Calculations on an O atom (bonded to 2 In and 2 Zn; 3.18 Å from the defect) at an O vacancy (charge 0; the missing O was bonded to 1 In, 1 Ga and 2 Zn; nearest metals Ga at 1.5 Å, Zn at 1.7 Å, In at 2.3 Å, Zn at 2.6 Å and Zn at 3.3 Å) in am-InGaZnO4 with r2SCAN (remark: such values missed their lab check; a learned potential made the glass; the sign means little, as η is near 1) yield a ¹⁷O NMR quadrupolar coupling parameter C_Q of -2.03 MHz and a quadrupole asymmetry parameter η of 0.96.